First-principles data

At the AM05 level, Pt3WMo2Nb6 (space group Immm) (remark: doubtful: it includes the strain energy of another functional's geometry) shows an energy of mixing from Nb2MoPt and Nb2WPt in the Fm-3m structure of -1.927 meV/atom.